Calculated properties

atomic layer deposition (thermal) of copper on Cu(111) from Cu(hfac)2 and then CH₃CH₂OH (doses: 10 Pa for 2 s then 100 Pa for 10 s, with 5 s purges, hfac: hexafluoroacetylacetonate) was studied in a mean-field microkinetic model on rev-vdW-DF2 (worse than guessing on published processes) (remark: this model missed its lab check; the precursor already loosens a ligand as it lands; the model has no sink for the precursor's carbon, so any that stays limits growth; self-limited growth), where its net Cu growth per cycle (100 °C) equals 1.5 atoms/nm².